Q: What does r2SCAN give for a Re dopant on a C site in 3C-SiC?
A: The distance from the Re atom to its nearest neighbour, Si (charge 0) is 2.18 Å and the displacement of the Re atom from the lattice site (charge 0) is 1.01 Å.

Task: estimate the HSE06 result for a Re dopant on a Si site in GeSi3 (P-4m2) (ordered alloy, Wyckoff position 1c coordinated by 4 Si atoms at 2.36 Å on average).
Answer: distance from the Re atom to its nearest neighbour, Si (charge 0) 2.37 Å, displacement of the Re atom from the lattice site (charge 0) 0.03 Å, distance from the Re atom to its nearest neighbour, Si (charge -1) 2.34 Å and displacement of the Re atom from the lattice site (charge -1) 0.02 Å